Simulation summary

Formula & Symmetry & Functional & Result \\
\hline
Ag2Sc2ZrS6 & P-31m & r2SCAN meta-GGA & square root of the c-axis mean-square displacement (MSD) of Ag at 298 K 0.112 Å; root-mean-square displacement of silver perpendicular to the c axis at 298 K 0.211 Å; square root of the c-axis mean-square displacement (MSD) of Sc at 298 K 0.099 Å; root-mean-square displacement of scandium perpendicular to the c axis at 298 K 0.089 Å; square root of the c-axis mean-square displacement (MSD) of Zr at 298 K 0.113 Å; root-mean-square displacement of zirconium perpendicular to the c axis at 298 K 0.087 Å \\
BaCaSbF7 & P21/c & r2SCAN meta-GGA & √⟨u_a²⟩ of Sb at 298 K 0.100 Å; r.m.s. amplitude of vibration of antimony parallel to the b axis at 298 K 0.102 Å; square root of the c-axis mean-square displacement (MSD) of Sb at 298 K 0.114 Å; √⟨u_a²⟩ of F at 298 K 0.147 Å; r.m.s. amplitude of vibration of fluorine parallel to the b axis at 298 K 0.148 Å; square root of the c-axis mean-square displacement (MSD) of F at 298 K 0.143 Å \\
Ni2P2Se3S3 & P1 & r2SCAN+rVV10 & √⟨u_a²⟩ of Ni at 298 K 0.088 Å; r.m.s. amplitude of vibration of nickel parallel to the b axis at 298 K 0.089 Å; square root of the c-axis mean-square displacement (MSD) of Ni at 298 K 0.117 Å; √⟨u_a²⟩ of P at 298 K 0.077 Å; r.m.s. amplitude of vibration of phosphorus parallel to the b axis at 298 K 0.077 Å; square root of the c-axis mean-square displacement (MSD) of P at 298 K 0.102 Å \\
Cu3O2F2 & P21/c & r2SCAN meta-GGA & √⟨u_a²⟩ of F at 298 K 0.111 Å; r.m.s. amplitude of vibration of fluorine parallel to the b axis at 298 K 0.128 Å; square root of the c-axis mean-square displacement (MSD) of F at 298 K 0.103 Å \\
delta-YDS & Pnma & r2SCAN meta-GGA & √⟨u_a²⟩ of O at 298 K 0.085 Å; r.m.s. amplitude of vibration of oxygen parallel to the b axis at 298 K 0.083 Å; square root of the c-axis mean-square displacement (MSD) of O at 298 K 0.083 Å \\
BaCaAs2 & P-6m2 & r2SCAN+rVV10 & square root of the c-axis mean-square displacement (MSD) of Ba at 298 K 0.097 Å; root-mean-square displacement of barium perpendicular to the c axis at 298 K 0.101 Å; square root of the c-axis mean-square displacement (MSD) of Ca at 298 K 0.102 Å; root-mean-square displacement of calcium perpendicular to the c axis at 298 K 0.098 Å; square root of the c-axis mean-square displacement (MSD) of As at 298 K 0.096 Å; root-mean-square displacement of arsenic perpendicular to the c axis at 298 K 0.105 Å \\
Pt2CrSe6 & C2/m & r2SCAN+rVV10 & √⟨u_a²⟩ of Pt at 298 K 0.093 Å; r.m.s. amplitude of vibration of platinum parallel to the b axis at 298 K 0.081 Å; square root of the c-axis mean-square displacement (MSD) of Pt at 298 K 0.089 Å; √⟨u_a²⟩ of Cr at 298 K 0.107 Å; r.m.s. amplitude of vibration of chromium parallel to the b axis at 298 K 0.104 Å; square root of the c-axis mean-square displacement (MSD) of Cr at 298 K 0.103 Å \\
Y2FeSbO7 & Imma & r2SCAN+U & √⟨u_a²⟩ of Sb at 298 K 0.049 Å; r.m.s. amplitude of vibration of antimony parallel to the b axis at 298 K 0.049 Å; square root of the c-axis mean-square displacement (MSD) of Sb at 298 K 0.050 Å; √⟨u_a²⟩ of O at 298 K 0.074 Å; r.m.s. amplitude of vibration of oxygen parallel to the b axis at 298 K 0.075 Å; square root of the c-axis mean-square displacement (MSD) of O at 298 K 0.075 Å \\
Na2UO2(BO3) & Cmcm & r2SCAN+U & √⟨u_a²⟩ of B at 298 K 0.117 Å; r.m.s. amplitude of vibration of boron parallel to the b axis at 298 K 0.066 Å; square root of the c-axis mean-square displacement (MSD) of B at 298 K 0.066 Å; √⟨u_a²⟩ of O at 298 K 0.144 Å; r.m.s. amplitude of vibration of oxygen parallel to the b axis at 298 K 0.102 Å; square root of the c-axis mean-square displacement (MSD) of O at 298 K 0.104 Å \\
bismuth nickel manganese oxide & C2/c & r2SCAN+U & √⟨u_a²⟩ of Bi at 298 K 0.079 Å; r.m.s. amplitude of vibration of bismuth parallel to the b axis at 298 K 0.077 Å; square root of the c-axis mean-square displacement (MSD) of Bi at 298 K 0.079 Å; √⟨u_a²⟩ of Ni at 298 K 0.066 Å; r.m.s. amplitude of vibration of nickel parallel to the b axis at 298 K 0.069 Å; square root of the c-axis mean-square displacement (MSD) of Ni at 298 K 0.066 Å \\
NiHfF6 & R-3 & r2SCAN+U & square root of the c-axis mean-square displacement (MSD) of Ni at 298 K 0.080 Å; root-mean-square displacement of nickel perpendicular to the c axis at 298 K 0.085 Å; square root of the c-axis mean-square displacement (MSD) of Hf at 298 K 0.076 Å; root-mean-square displacement of hafnium perpendicular to the c axis at 298 K 0.082 Å; square root of the c-axis mean-square displacement (MSD) of F at 298 K 0.124 Å; root-mean-square displacement of fluorine perpendicular to the c axis at 298 K 0.121 Å \\
CuMg2GaS4 & I-42m & r2SCAN meta-GGA & square root of the c-axis mean-square displacement (MSD) of S at 298 K 0.096 Å; root-mean-square displacement of sulfur perpendicular to the c axis at 298 K 0.098 Å \\